Simulation summary

PBE0 gives Sc_Hf–Fᵢ in monoclinic HfO₂ (remark: the host may rearrange around Sc_Hf–F_i(-1); Sc_Hf–F_i can rearrange into a lower defect; the host may rearrange around F_i(0); F_i can rearrange into a lower defect) a pairing energy (positive if bound) for Sc_Hf¹⁻ + Fᵢ⁰ -> (Sc_Hf-Fᵢ)¹⁻ of 0.22 eV.

HSE06 predicts that Zn on Al's site next to a vacancy of Al in wurtzite AlN in P63mc (remark: Zn_Al–v_Al(-4) may not be converged; Zn_Al–v_Al can rearrange into a lower defect; v_Al can rearrange into a lower defect) has a pairing energy (positive if bound) for n-type limit, E_F = E_c of -1.45 eV.

HSE06 predicts that Mo_In–V_In in bixbyite In₂O₃ in Ia3̄ (remark: the host may rearrange around Mo_In–v_In(+3); v_In(+2) can rearrange into a lower defect; the host may rearrange around v_In(+2)) has a pairing energy (positive if bound) for Fermi level at the host's own trapped hole's level of 0.06 eV.

r2SCAN gives V_Si–Hᵢ in β-SiC (remark: v_Si–H_i(+1) can rearrange into a lower defect; v_Si–H_i can rearrange into a lower defect; v_Si can rearrange into a lower defect) a pairing energy (positive if bound) for V_Si⁰ + Hᵢ¹⁺ -> (V_Si-Hᵢ)¹⁺ of 2.81 eV.

HSE06 predicts that C_O–Ge_Ga in beta-Ga₂O₃ in C2/m (remark: the host may rearrange around C_O–Ge_Ga(+7); C_O–Ge_Ga(+7) may not be converged; C_O(+5) may not be converged) has a pairing energy (positive if bound) for C_O⁵⁺ + Ge_Ga¹⁺ + h⁺ -> (C_O-Ge_Ga)⁷⁺ of -0.59 eV.

HSE06 predicts that Mg on Zr's site next to interstitial F in monoclinic ZrO2 in P21/c (remark: Mg_Zr–F_i can rearrange into a lower defect; F_i can rearrange into a lower defect) has a pairing energy (positive if bound) for E_F = E_v + E_g/2 of -0.05 eV and a pairing energy (positive if bound) for n-type limit, E_F = E_c of -0.05 eV.

HSE06 predicts that Ge_C–Hᵢ in C in Fd3̄m has a pairing energy (positive if bound) for Ge_C⁰ + Hᵢ¹⁺ -> (Ge_C-Hᵢ)¹⁺ of 0.27 eV and a pairing energy (positive if bound) for Ge_C⁰ + Hᵢ¹⁻ -> (Ge_C-Hᵢ)¹⁻ of -0.32 eV.

HSE06 gives Li_Zn–N_O in InGaZnO₄ in P2/m (ordered alloy structure) (remark: Li_Zn–N_O(+4) has rearranged away from the named sites; Li_Zn–N_O(+4) may not be converged; N_O(+4) may not be converged) a pairing energy (positive if bound) for Li_Zn⁰ + N_O⁴⁺ -> (Li_Zn-N_O)⁴⁺ of 1.00 eV.

HSE06 predicts that F_N–Fe_Ga in wurtzite GaN has a pairing energy (positive if bound) for F_N²⁺ + Fe_Ga⁰ -> (F_N-Fe_Ga)²⁺ of 0.05 eV and a pairing energy (positive if bound) for F_N²⁺ + Fe_Ga¹⁻ -> (F_N-Fe_Ga)¹⁺ of 1.72 eV.

HSE06 gives Be on B's site next to C on N's site in h-BN in P63/mmc a pairing energy (positive if bound) for p-type limit, E_F = E_v of 0.60 eV, a pairing energy (positive if bound) for E_F = E_v + E_g/2 of -1.13 eV, a pairing energy (positive if bound) for n-type limit, E_F = E_c of -1.84 eV and a pairing energy (positive if bound) for neutral defects of 0.40 eV.

r2SCAN predicts that O_P–V_P in zincblende GaP in F4̄3m (remark: the host may rearrange around O_P–v_P(+2); O_P–v_P can rearrange into a lower defect; v_P can rearrange into a lower defect) has a pairing energy (positive if bound) for O_P¹⁺ + V_P¹⁺ -> (O_P-V_P)²⁺ of 0.23 eV.

HSE06 predicts that C_As–V_As in cubic BAs (remark: C_As–v_As(0) can rearrange into a lower defect; v_As(+1) can rearrange into a lower defect) has a pairing energy (positive if bound) for p-type limit, E_F = E_v of 0.92 eV.